Relaxed structures from a DFT study of W substituting for Al at the Σ9 (221)[1-10] symmetric tilt grain boundary in CsCl-type NiAl

They can include metastable forms and reference structures, such as a clean host or a free molecule. Learned potentials proposed many of the starting structures, and made any amorphous part.

A periodic cell (Al83Ni84W), relaxed in r2SCAN with the first 21 atoms held:
168
Lattice="6.075 6.075 0 -6.075 6.075 0 0 0 27.7289" pbc="T T T"
Al -4.05 4.291 0.31
Al 0 4.291 0.31
Al 4.05 4.291 0.31
Ni 0 2.107 1.282
Ni -4.05 6.519 1.345
Ni 0 6.519 1.345
Ni 4.05 6.519 1.345
Ni -2.025 8.182 1.282
Ni 2.025 8.182 1.282
Ni -2.025 4.365 26.165
Ni 2.025 4.366 26.165
Ni 0 10.44 26.165
Ni -4.05 5.968 26.339
Ni 0 5.968 26.339
Ni 4.05 5.968 26.339
Al -2.025 2.268 27.45
Al 2.025 2.268 27.45
Al 0 8.343 27.45
Al 0 0.327 27.491
Al -2.025 6.402 27.491
Al 2.025 6.402 27.491
Al -2.025 5.605 2.289
Al 2.025 5.604 2.289
Al 0 11.681 2.294
Al -2.027 2.749 2.738
Al 2.025 2.75 2.738
Ni -4.053 4.217 2.742
Ni -0.002 4.216 2.741
Ni 4.05 4.216 2.742
Al -0.001 8.825 2.736
Ni -0.001 1.62 3.678
Ni -2.022 7.691 3.67
Ni 2.021 7.69 3.67
Al -4.051 6.286 4.011
Al -0.001 6.283 4.013
Al 4.049 6.285 4.01
Ni -2.028 4.841 4.538
Ni 2.026 4.841 4.538
Ni -0.002 10.92 4.552
Al 0 3.56 5.047
Al -2.024 9.629 5.046
Al 2.022 9.629 5.045
Ni -2.024 2.203 5.441
Ni 2.021 2.203 5.442
Ni -0.001 8.27 5.443
Al -0.001 0.842 5.968
Al -2.029 6.909 5.959
Al 2.027 6.909 5.958
Ni -4.057 5.575 6.425
Ni -0.001 5.577 6.432
Ni 4.055 5.575 6.424
Al -2.027 4.228 6.922
Al 2.023 4.229 6.923
Al -0.002 10.283 6.942
Ni -0.002 2.896 7.414
Ni -2.043 8.936 7.391
Ni 2.038 8.936 7.389
Al -4.059 7.615 7.844
Al -0.003 7.621 7.849
Al 4.054 7.615 7.843
Ni -0.003 0.173 8.364
Ni -2.036 6.259 8.366
Ni 2.031 6.26 8.366
Al -4.057 4.891 8.803
Al -0.003 4.944 8.831
Al 4.05 4.891 8.803
Ni -2.012 3.601 9.311
Ni 2.006 3.6 9.311
Ni -0.004 9.64 9.396
Al -0.003 2.172 9.778
Al -2.035 8.258 9.786
Al 2.028 8.258 9.785
Ni -4.052 6.9 10.149
Ni 4.047 6.901 10.148
Ni -0.003 7.023 10.2
Al -0.004 11.709 10.847
Al -2.004 5.638 10.865
Al 1.997 5.639 10.864
Ni -4.02 4.139 11.13
Ni -0.003 4.145 11.133
Ni 4.013 4.139 11.131
Al -1.999 2.83 11.645
Al 1.991 2.83 11.645
W -0.004 9.041 11.873
Ni -0.004 1.702 12.307
Ni -2.074 7.788 12.302
Ni 2.065 7.788 12.302
Ni -4.052 6.181 12.46
Ni 4.043 6.181 12.459
Ni -0.004 6.274 12.459
Al -0.004 3.807 13.588
Al -2.021 5.731 13.614
Al 2.013 5.731 13.614
Al -2.076 9.867 13.633
Al 2.068 9.867 13.632
Al -0.005 11.758 13.576
Al -4.1 7.842 14.17
Al -0.005 7.806 14.247
Al 4.091 7.841 14.17
Ni -2.028 3.954 15.14
Ni 2.02 3.954 15.14
Ni -0.004 10.01 15.1
Ni -4.053 5.626 15.205
Ni -0.004 5.599 15.231
Ni 4.046 5.627 15.205
Al -0.003 0.479 16.125
Al -2.03 6.553 16.149
Al 2.023 6.553 16.149
Al -0.003 3.323 16.614
Ni -4.055 7.933 16.598
Ni -0.002 7.931 16.623
Ni 4.05 7.933 16.599
Al -2.031 9.401 16.612
Al 2.025 9.401 16.612
Ni -2.021 4.475 17.52
Ni 2.017 4.475 17.52
Ni -0.003 10.548 17.486
Al -4.053 5.882 17.868
Al -0.003 5.879 17.884
Al 4.046 5.881 17.868
Ni -0.003 1.252 18.39
Ni -2.025 7.335 18.398
Ni 2.02 7.335 18.398
Al -2.027 2.546 18.9
Al 2.021 2.546 18.9
Al -0.003 8.63 18.909
Ni -0.002 3.899 19.311
Ni -2.027 9.981 19.294
Ni 2.024 9.982 19.295
Al -2.027 5.266 19.817
Al 2.022 5.266 19.817
Al -0.003 11.337 19.804
Ni -4.052 6.602 20.272
Ni -0.002 6.607 20.285
Ni 4.048 6.603 20.272
Al -0.002 1.881 20.776
Al -2.028 7.963 20.777
Al 2.023 7.962 20.777
Ni -2.025 3.239 21.262
Ni 2.02 3.239 21.262
Ni -0.002 9.318 21.266
Al -4.051 4.576 21.702
Al -0.002 4.576 21.707
Al 4.046 4.576 21.702
Ni -2.028 5.935 22.226
Ni 2.021 5.935 22.226
Ni -0.003 12.006 22.222
Al -4.053 7.285 22.654
Al -0.002 7.288 22.658
Al 4.049 7.285 22.654
Ni -0.002 2.526 23.17
Ni -2.029 8.604 23.168
Ni 2.025 8.604 23.168
Al -2.026 3.945 23.642
Al 2.023 3.945 23.642
Al -0.002 10.02 23.643
Ni -4.051 5.3 24.024
Ni -0.002 5.302 24.026
Ni 4.047 5.3 24.023
Al -0.001 0.489 24.744
Al -2.027 6.565 24.744
Al 2.024 6.565 24.744
Ni -4.053 8.034 24.961
Ni -0.003 8.034 24.963
Ni 4.048 8.034 24.961
Al 0 3.268 25.51
Al -2.026 9.344 25.509
Al 2.025 9.343 25.51

A periodic cell (Al83Ni84W), relaxed in r2SCAN with the first 21 atoms held:
168
Lattice="6.075 6.075 0 -6.075 6.075 0 0 0 27.7289" pbc="T T T"
Al -4.05 4.291 0.31
Al 0 4.291 0.31
Al 4.05 4.291 0.31
Ni 0 2.107 1.282
Ni -4.05 6.519 1.345
Ni 0 6.519 1.345
Ni 4.05 6.519 1.345
Ni -2.025 8.182 1.282
Ni 2.025 8.182 1.282
Ni -2.025 4.365 26.165
Ni 2.025 4.366 26.165
Ni 0 10.44 26.165
Ni -4.05 5.968 26.339
Ni 0 5.968 26.339
Ni 4.05 5.968 26.339
Al -2.025 2.268 27.45
Al 2.025 2.268 27.45
Al 0 8.343 27.45
Al 0 0.327 27.491
Al -2.025 6.402 27.491
Al 2.025 6.402 27.491
Al -2.026 5.578 2.283
Al 2.025 5.582 2.281
Al 0.001 11.653 2.283
Al -2.023 2.732 2.744
Al 2.024 2.73 2.745
Ni -4.052 4.198 2.741
Ni 0 4.2 2.737
Ni 4.046 4.2 2.737
Al -0.003 8.806 2.745
Ni 0.002 1.579 3.66
Ni -2.029 7.654 3.66
Ni 2.024 7.663 3.66
Al -4.051 6.251 4.014
Al -0.001 6.256 4.004
Al 4.049 6.256 4.004
Ni -2.025 4.802 4.535
Ni 2.024 4.804 4.527
Ni -0.003 10.876 4.534
Al 0 3.513 5.035
Al -2.027 9.587 5.035
Al 2.024 9.592 5.046
Ni -2.025 2.158 5.437
Ni 2.023 2.156 5.447
Ni -0.003 8.233 5.437
Al 0 0.792 5.955
Al -2.028 6.867 5.956
Al 2.024 6.873 5.951
Ni -4.051 5.532 6.433
Ni -0.001 5.533 6.402
Ni 4.049 5.533 6.402
Al -2.028 4.175 6.917
Al 2.023 4.18 6.903
Al -0.002 10.25 6.917
Ni 0.006 2.822 7.394
Ni -2.037 8.897 7.395
Ni 2.022 8.897 7.409
Al -0.008 7.561 7.835
Al 4.052 7.561 7.834
Al -4.053 7.561 7.854
Ni 0.01 0.126 8.365
Ni -2.041 6.202 8.366
Ni 2.022 6.199 8.352
Al -4.054 4.849 8.817
Al -0.011 4.853 8.778
Al 4.054 4.853 8.778
Ni -2.028 3.529 9.306
Ni 2.022 3.555 9.29
Ni -0.003 9.603 9.305
Al -0.004 2.12 9.776
Al -2.029 8.195 9.776
Al 2.021 8.187 9.784
Ni -0.012 6.835 10.141
Ni 4.055 6.836 10.139
Ni -4.053 6.853 10.191
Al -2.031 5.57 10.886
Al 2.022 5.585 10.87
Al -0.002 11.646 10.886
Ni 0.002 4.113 11.08
Ni 4.043 4.113 11.081
Ni -4.053 4.07 11.161
Al 2.021 2.822 11.623
Al -2.008 2.786 11.653
Al -0.025 8.862 11.653
Ni 0.033 1.708 12.297
Ni -2.066 7.783 12.297
Ni 2.02 7.793 12.342
Ni -4.054 6.091 12.524
Ni 0.002 6.189 12.453
Ni 4.04 6.191 12.451
Al 0.003 3.817 13.571
Al -2.001 5.772 13.633
Al 2.021 5.751 13.626
Al -2.036 9.892 13.571
Al -0.032 11.846 13.632
W 2.02 9.86 13.662
Al 0.001 7.847 14.163
Al 4.039 7.847 14.163
Al -4.054 7.892 14.156
Ni -2.072 3.968 15.117
Ni 0.038 10.042 15.117
Ni 2.021 3.993 15.152
Ni -0.012 5.631 15.219
Ni 4.054 5.631 15.219
Ni -4.054 5.714 15.24
Al -0.015 0.553 16.148
Al -2.018 6.627 16.149
Al 2.021 6.576 16.147
Al -0.007 3.372 16.626
Ni -4.053 7.99 16.606
Ni 0.007 7.971 16.595
Ni 4.038 7.971 16.596
Al -2.026 9.446 16.627
Al 2.022 9.444 16.641
Ni -2.021 4.536 17.507
Ni 2.022 4.494 17.534
Ni -0.009 10.611 17.506
Al -4.054 5.936 17.874
Al 0.004 5.921 17.876
Al 4.039 5.921 17.876
Ni -0.008 1.294 18.405
Ni -2.025 7.368 18.405
Ni 2.021 7.381 18.387
Al -2.027 2.594 18.894
Al 2.022 2.573 18.915
Al -0.005 8.669 18.894
Ni 0.007 3.937 19.313
Ni -2.037 10.012 19.313
Ni 2.022 10.024 19.288
Al -2.025 5.298 19.815
Al 2.022 5.306 19.82
Al -0.007 11.373 19.814
Ni -4.053 6.628 20.285
Ni -0.003 6.643 20.273
Ni 4.048 6.643 20.273
Al -0.003 1.914 20.782
Al -2.028 7.989 20.782
Al 2.022 7.995 20.771
Ni -2.026 3.269 21.259
Ni 2.022 3.27 21.267
Ni -0.005 9.344 21.259
Al -4.053 4.598 21.702
Al -0.002 4.607 21.706
Al 4.047 4.607 21.706
Ni -2.031 5.957 22.227
Ni 2.022 5.965 22.229
Ni -0.001 12.032 22.226
Al -4.052 7.308 22.658
Al -0.004 7.311 22.652
Al 4.049 7.312 22.651
Ni 0.001 2.55 23.169
Ni -2.03 8.625 23.169
Ni 2.023 8.622 23.168
Al -2.026 3.962 23.642
Al 2.023 3.966 23.645
Al -0.003 10.037 23.642
Ni -4.052 5.316 24.022
Ni -0.004 5.323 24.022
Ni 4.05 5.324 24.021
Al 0 0.502 24.747
Al -2.028 6.577 24.747
Al 2.023 6.578 24.747
Ni -4.052 8.045 24.962
Ni -0.004 8.043 24.96
Ni 4.049 8.042 24.96
Al -0.001 3.282 25.507
Al -2.026 9.357 25.507
Al 2.024 9.354 25.507

A periodic cell (Al83Ni84W), relaxed in r2SCAN with the first 21 atoms held:
168
Lattice="6.075 6.075 0 -6.075 6.075 0 0 0 27.7289" pbc="T T T"
Al -4.05 4.291 0.31
Al 0 4.291 0.31
Al 4.05 4.291 0.31
Ni 0 2.107 1.282
Ni -4.05 6.519 1.345
Ni 0 6.519 1.345
Ni 4.05 6.519 1.345
Ni -2.025 8.182 1.282
Ni 2.025 8.182 1.282
Ni -2.025 4.365 26.165
Ni 2.025 4.366 26.165
Ni 0 10.44 26.165
Ni -4.05 5.968 26.339
Ni 0 5.968 26.339
Ni 4.05 5.968 26.339
Al -2.025 2.268 27.45
Al 2.025 2.268 27.45
Al 0 8.343 27.45
Al 0 0.327 27.491
Al -2.025 6.402 27.491
Al 2.025 6.402 27.491
Al -2.026 5.587 2.284
Al 2.025 5.586 2.283
Al 0 11.662 2.284
Al -2.026 2.739 2.742
Al 2.024 2.739 2.742
Ni -4.052 4.205 2.739
Ni -0.002 4.206 2.738
Ni 4.048 4.206 2.738
Al -0.001 8.813 2.742
Ni -0.001 1.595 3.662
Ni -2.026 7.669 3.661
Ni 2.024 7.668 3.66
Al -4.051 6.265 4.006
Al -0.001 6.265 4.006
Al 4.049 6.265 4.006
Ni -2.028 4.816 4.534
Ni 2.023 4.816 4.532
Ni -0.001 10.89 4.534
Al -0.001 3.528 5.04
Al -2.026 9.603 5.039
Al 2.024 9.602 5.039
Ni -2.027 2.172 5.437
Ni 2.023 2.172 5.437
Ni -0.001 8.246 5.437
Al -0.001 0.811 5.954
Al -2.026 6.886 5.954
Al 2.024 6.885 5.954
Ni -4.051 5.549 6.414
Ni -0.002 5.55 6.411
Ni 4.05 5.55 6.412
Al -2.027 4.193 6.915
Al 2.023 4.196 6.912
Al -0.002 10.268 6.915
Ni -0.001 2.842 7.4
Ni -2.029 8.917 7.4
Ni 2.022 8.915 7.396
Al -4.052 7.582 7.837
Al -0.003 7.582 7.84
Al 4.048 7.582 7.839
Ni 0.001 0.149 8.358
Ni -2.03 6.224 8.359
Ni 2.023 6.226 8.364
Al -4.053 4.867 8.794
Al -0.004 4.875 8.787
Al 4.048 4.875 8.787
Ni -2.027 3.559 9.308
Ni 2.023 3.559 9.299
Ni -0.003 9.634 9.308
Al -0.003 2.142 9.78
Al -2.029 8.217 9.78
Al 2.021 8.221 9.778
Ni -4.054 6.856 10.147
Ni -0.003 6.862 10.154
Ni 4.046 6.862 10.155
Al -2.028 5.605 10.88
Al 2.022 5.603 10.877
Al -0.004 11.68 10.881
Ni -4.052 4.134 11.111
Ni 0.004 4.138 11.09
Ni 4.041 4.138 11.091
Al -2.028 2.825 11.641
Al 2.021 2.81 11.636
Al -0.004 8.9 11.641
Ni -0.014 1.738 12.306
Ni -2.019 7.814 12.307
Ni 2.021 7.811 12.306
Ni -4.053 6.216 12.468
Ni -0.004 6.207 12.471
Ni 4.047 6.207 12.472
Al 0.002 3.828 13.572
Al -2.03 5.775 13.622
Al 2.022 5.762 13.613
Al -2.034 9.904 13.572
Al 2.02 9.896 13.605
Al -0.002 11.851 13.623
Al -4.054 7.888 14.171
Al 0.036 7.888 14.174
Al 4.005 7.888 14.174
Ni -2.043 4.002 15.18
Ni 2.021 3.997 15.152
Ni -4.054 5.644 15.186
Ni -0.009 5.644 15.19
Ni 4.053 5.644 15.19
Ni 0.01 10.076 15.181
Al 0.006 0.492 16.148
Al -2.038 6.567 16.148
Al 2.022 6.594 16.125
Al 0.002 3.361 16.618
Ni -4.052 7.972 16.603
Ni -0.023 7.959 16.592
Ni 4.067 7.958 16.592
Al -2.033 9.437 16.618
W 2.023 9.414 16.611
Ni 2.023 4.522 17.522
Ni -2.005 4.5 17.556
Ni -0.025 10.575 17.556
Al -4.053 5.907 17.848
Al 0.006 5.916 17.885
Al 4.038 5.916 17.886
Ni 0.007 1.281 18.4
Ni -2.038 7.356 18.401
Ni 2.022 7.38 18.366
Al -2.023 2.559 18.909
Al 2.022 2.577 18.901
Al -0.007 8.634 18.908
Ni 2.023 9.984 19.192
Ni 0.007 3.934 19.32
Ni -2.036 10.009 19.319
Al -2.034 5.279 19.833
Al 2.022 5.303 19.825
Al 0.004 11.355 19.833
Ni -4.052 6.621 20.266
Ni -0.015 6.619 20.297
Ni 4.06 6.619 20.298
Al 0.002 1.904 20.779
Al -2.032 7.98 20.779
Al 2.022 7.986 20.764
Ni -2.019 3.244 21.277
Ni 2.023 3.267 21.254
Ni -0.011 9.319 21.277
Al -4.053 4.581 21.684
Al -0.004 4.593 21.716
Al 4.048 4.592 21.716
Ni -2.033 5.95 22.229
Ni 2.022 5.954 22.233
Ni 0.001 12.025 22.23
Al -4.053 7.304 22.645
Al -0.005 7.3 22.663
Al 4.05 7.299 22.663
Ni 0.003 2.543 23.174
Ni -2.033 8.618 23.173
Ni 2.023 8.617 23.164
Al -2.027 3.956 23.644
Al 2.023 3.958 23.645
Al -0.002 10.031 23.644
Ni -4.052 5.318 24.005
Ni -0.001 5.312 24.03
Ni 4.046 5.312 24.03
Al 0 0.496 24.749
Al -2.029 6.572 24.748
Al 2.023 6.577 24.747
Ni -4.053 8.038 24.956
Ni -0.002 8.041 24.964
Ni 4.046 8.041 24.965
Al -0.001 3.274 25.512
Al -2.026 9.349 25.511
Al 2.024 9.359 25.503

A periodic cell (Al83Ni84W), relaxed in r2SCAN with the first 21 atoms held:
168
Lattice="6.075 6.075 0 -6.075 6.075 0 0 0 27.7289" pbc="T T T"
Al -4.05 4.291 0.31
Al 0 4.291 0.31
Al 4.05 4.291 0.31
Ni 0 2.107 1.282
Ni -4.05 6.519 1.345
Ni 0 6.519 1.345
Ni 4.05 6.519 1.345
Ni -2.025 8.182 1.282
Ni 2.025 8.182 1.282
Ni -2.025 4.365 26.165
Ni 2.025 4.366 26.165
Ni 0 10.44 26.165
Ni -4.05 5.968 26.339
Ni 0 5.968 26.339
Ni 4.05 5.968 26.339
Al -2.025 2.268 27.45
Al 2.025 2.268 27.45
Al 0 8.343 27.45
Al 0 0.327 27.491
Al -2.025 6.402 27.491
Al 2.025 6.402 27.491
Al -2.026 5.597 2.289
Al 2.025 5.597 2.289
Al 0 11.669 2.288
Al -2.026 2.744 2.742
Al 2.024 2.744 2.742
Ni -4.051 4.21 2.742
Ni -0.002 4.212 2.739
Ni 4.046 4.21 2.742
Al -0.001 8.818 2.741
Ni -0.002 1.605 3.664
Ni -2.027 7.68 3.668
Ni 2.024 7.68 3.668
Al -4.052 6.272 4.012
Al -0.001 6.276 4.012
Al 4.05 6.272 4.011
Ni -2.027 4.832 4.543
Ni 2.024 4.833 4.543
Ni -0.002 10.892 4.535
Al -0.001 3.542 5.038
Al -2.028 9.614 5.047
Al 2.025 9.614 5.047
Ni -2.024 2.183 5.44
Ni 2.02 2.183 5.439
Ni -0.002 8.258 5.449
Al -0.002 0.818 5.952
Al -2.028 6.898 5.962
Al 2.025 6.898 5.962
Ni -4.054 5.558 6.425
Ni -0.002 5.559 6.42
Ni 4.05 5.558 6.424
Al -2.028 4.206 6.925
Al 2.022 4.206 6.925
Al -0.002 10.28 6.926
Ni -0.003 2.853 7.382
Ni -2.029 8.931 7.409
Ni 2.023 8.931 7.409
Al -4.05 7.596 7.843
Al 4.044 7.596 7.843
Al -0.003 7.593 7.851
Ni -0.003 0.171 8.354
Ni -2.019 6.239 8.369
Ni 2.012 6.24 8.37
Al -4.054 4.886 8.806
Al -0.004 4.888 8.803
Al 4.046 4.886 8.806
Ni -2.036 3.572 9.321
Ni 2.029 3.572 9.321
Ni -0.004 9.64 9.327
Al -0.004 2.166 9.768
Al -2.023 8.24 9.79
Al 2.014 8.24 9.791
Ni -4.048 6.889 10.158
Ni -0.004 6.9 10.183
Ni 4.04 6.89 10.158
Al -0.004 11.692 10.801
Al -2.016 5.604 10.871
Al 2.008 5.604 10.871
Ni -4.062 4.142 11.14
Ni -0.003 4.126 11.101
Ni 4.056 4.143 11.139
Al -2.042 2.824 11.662
Al 2.033 2.824 11.663
Al -0.004 8.987 11.725
Ni -0.005 1.738 12.311
Ni -1.99 7.784 12.278
Ni 1.982 7.785 12.28
Ni -4.034 6.215 12.458
Ni -0.005 6.178 12.48
Ni 4.024 6.215 12.457
Al -0.005 3.829 13.574
Al -2.029 5.753 13.638
Al 2.019 5.752 13.638
Al -2.1 9.821 13.619
Al 2.09 9.821 13.619
W -0.006 11.747 13.557
Al -4.176 7.817 14.204
Al -0.006 7.812 14.193
Al 4.165 7.816 14.204
Ni -1.997 3.939 15.139
Ni 1.988 3.939 15.139
Ni -0.005 9.987 15.126
Ni -0.004 5.612 15.229
Ni -4.011 5.565 15.264
Ni 4.002 5.564 15.267
Al -0.004 0.518 16.059
Al -2.017 6.581 16.158
Al 2.008 6.583 16.158
Al -0.004 3.329 16.64
Ni -4.041 7.941 16.614
Ni -0.003 7.93 16.625
Ni 4.035 7.942 16.614
Al -2.026 9.392 16.64
Al 2.018 9.394 16.64
Ni -2.048 4.494 17.508
Ni 2.042 4.495 17.506
Ni -0.004 10.585 17.487
Al -4.058 5.895 17.877
Al -0.004 5.885 17.882
Al 4.05 5.896 17.877
Ni -0.004 1.256 18.358
Ni -2.03 7.346 18.411
Ni 2.022 7.346 18.411
Al -2.023 2.561 18.908
Al 2.016 2.561 18.907
Al -0.004 8.648 18.899
Ni -0.003 3.912 19.29
Ni -2.03 9.99 19.304
Ni 2.024 9.99 19.304
Al -2.026 5.272 19.818
Al 2.019 5.272 19.818
Al -0.003 11.351 19.809
Ni -4.05 6.609 20.274
Ni -0.003 6.616 20.278
Ni 4.044 6.609 20.274
Al -0.003 1.89 20.765
Al -2.03 7.97 20.782
Al 2.023 7.97 20.782
Ni -2.027 3.247 21.272
Ni 2.02 3.246 21.271
Ni -0.004 9.325 21.258
Al -4.053 4.584 21.705
Al -0.003 4.583 21.701
Al 4.046 4.584 21.705
Ni -2.028 5.94 22.229
Ni 2.02 5.941 22.228
Ni -0.004 12.017 22.222
Al -4.054 7.291 22.653
Al -0.003 7.294 22.655
Al 4.048 7.291 22.653
Ni -0.003 2.534 23.166
Ni -2.028 8.61 23.17
Ni 2.023 8.61 23.169
Al -2.026 3.951 23.645
Al 2.022 3.951 23.644
Al -0.002 10.027 23.641
Ni -4.052 5.307 24.024
Ni -0.003 5.307 24.022
Ni 4.046 5.307 24.024
Al -0.002 0.493 24.744
Al -2.026 6.569 24.746
Al 2.022 6.569 24.746
Ni -4.054 8.036 24.96
Ni -0.003 8.039 24.96
Ni 4.048 8.036 24.96
Al -0.001 3.272 25.509
Al -2.026 9.347 25.51
Al 2.024 9.346 25.51

A periodic cell (Al83Ni84W), relaxed in r2SCAN with the first 21 atoms held:
168
Lattice="6.075 6.075 0 -6.075 6.075 0 0 0 27.7289" pbc="T T T"
Al -4.05 4.291 0.31
Al 0 4.291 0.31
Al 4.05 4.291 0.31
Ni 0 2.107 1.282
Ni -4.05 6.519 1.345
Ni 0 6.519 1.345
Ni 4.05 6.519 1.345
Ni -2.025 8.182 1.282
Ni 2.025 8.182 1.282
Ni -2.025 4.365 26.165
Ni 2.025 4.366 26.165
Ni 0 10.44 26.165
Ni -4.05 5.968 26.339
Ni 0 5.968 26.339
Ni 4.05 5.968 26.339
Al -2.025 2.268 27.45
Al 2.025 2.268 27.45
Al 0 8.343 27.45
Al 0 0.327 27.491
Al -2.025 6.402 27.491
Al 2.025 6.402 27.491
Al -2.026 5.588 2.282
Al 2.025 5.588 2.282
Al 0 11.666 2.286
Al -2.023 2.738 2.737
Al 2.022 2.738 2.738
Ni -4.051 4.207 2.737
Ni -0.002 4.207 2.739
Ni 4.047 4.207 2.737
Al -0.001 8.817 2.739
Ni -0.002 1.595 3.669
Ni -2.025 7.672 3.659
Ni 2.024 7.672 3.658
Al -4.05 6.266 4.005
Al -0.001 6.27 4
Al 4.049 6.265 4.005
Ni -2.021 4.825 4.532
Ni 2.017 4.825 4.532
Ni -0.001 10.89 4.538
Al -0.001 3.531 5.037
Al -2.03 9.606 5.034
Al 2.027 9.605 5.033
Ni -2.023 2.176 5.427
Ni 2.021 2.176 5.427
Ni -0.001 8.251 5.438
Al -2.028 6.887 5.948
Al 2.025 6.887 5.948
Al -0.001 0.804 5.958
Ni -4.044 5.54 6.405
Ni 4.044 5.541 6.406
Ni -0.001 5.553 6.408
Al -2.027 4.196 6.912
Al 2.024 4.196 6.912
Al -0.002 10.276 6.928
Ni -0.002 2.842 7.389
Ni -2.031 8.915 7.384
Ni 2.026 8.915 7.382
Al -4.052 7.585 7.82
Al -0.002 7.582 7.834
Al 4.048 7.586 7.821
Ni -0.003 0.165 8.42
Ni -2.024 6.224 8.351
Ni 2.02 6.225 8.352
Al -4.057 4.872 8.796
Al -0.002 4.868 8.78
Al 4.051 4.873 8.797
Ni -2.029 3.566 9.303
Ni 2.026 3.565 9.302
Ni -0.003 9.629 9.333
Al -0.003 2.171 9.79
Al -2.014 8.217 9.77
Al 2.008 8.218 9.769
Ni -4.057 6.895 10.125
Ni 4.05 6.898 10.128
Ni -0.003 6.843 10.154
Al -2.044 5.605 10.876
Al 2.038 5.605 10.876
W -0.003 11.668 10.885
Ni -4.067 4.112 11.113
Ni 4.062 4.112 11.114
Ni -0.002 4.159 11.098
Al 2.014 2.824 11.65
Al -2.02 2.827 11.651
Al -0.003 8.871 11.667
Ni -0.004 1.737 12.325
Ni -2.045 7.8 12.326
Ni 2.039 7.8 12.323
Ni -4.075 6.214 12.439
Ni 4.069 6.212 12.44
Ni -0.003 6.22 12.473
Al -0.003 3.836 13.591
Al -2.034 5.769 13.632
Al 2.027 5.77 13.632
Al -2.017 9.9 13.598
Al 2.011 9.899 13.598
Al -0.003 11.826 13.636
Al -4.058 7.881 14.178
Al -0.004 7.886 14.194
Al 4.053 7.88 14.178
Ni -2.036 3.994 15.157
Ni 2.031 3.994 15.158
Ni -4.049 5.652 15.22
Ni -0.003 5.652 15.204
Ni 4.043 5.652 15.22
Ni -0.003 10.064 15.174
Al -0.003 0.504 16.148
Al -2.024 6.583 16.157
Al 2.019 6.583 16.157
Al -0.002 3.358 16.609
Ni -4.05 7.964 16.609
Ni -0.001 7.959 16.619
Ni 4.047 7.964 16.609
Al -2.023 9.428 16.627
Al 2.02 9.428 16.626
Ni -2.026 4.498 17.533
Ni 2.024 4.498 17.533
Ni -0.001 10.579 17.547
Al -4.052 5.904 17.877
Al -0.002 5.902 17.881
Al 4.048 5.904 17.877
Ni -0.002 1.281 18.399
Ni -2.027 7.351 18.41
Ni 2.023 7.351 18.41
Al -2.029 2.566 18.911
Al 2.025 2.566 18.911
Al -0.002 8.64 18.915
Ni -0.001 3.919 19.306
Ni -2.025 9.999 19.315
Ni 2.023 9.999 19.315
Al -2.026 5.282 19.827
Al 2.023 5.282 19.827
Al -0.002 11.361 19.831
Ni -4.049 6.62 20.282
Ni -0.001 6.619 20.286
Ni 4.048 6.62 20.282
Al -0.002 1.9 20.783
Al -2.026 7.975 20.787
Al 2.023 7.975 20.786
Ni -2.028 3.253 21.27
Ni 2.023 3.253 21.27
Ni -0.002 9.329 21.273
Al -4.052 4.59 21.712
Al -0.002 4.588 21.709
Al 4.047 4.59 21.712
Ni -2.027 5.945 22.234
Ni 2.02 5.946 22.234
Ni -0.003 12.022 22.233
Al -4.052 7.296 22.659
Al -0.002 7.296 22.661
Al 4.047 7.296 22.66
Ni -0.002 2.538 23.173
Ni -2.027 8.612 23.174
Ni 2.022 8.612 23.174
Al -2.027 3.953 23.647
Al 2.024 3.953 23.647
Al -0.002 10.029 23.648
Ni -4.052 5.309 24.028
Ni -0.002 5.306 24.027
Ni 4.047 5.309 24.028
Al -0.002 0.496 24.748
Al -2.026 6.571 24.748
Al 2.023 6.57 24.748
Ni -4.053 8.038 24.964
Ni -0.003 8.039 24.964
Ni 4.047 8.038 24.964
Al -0.001 3.272 25.513
Al -2.026 9.347 25.513
Al 2.024 9.347 25.513
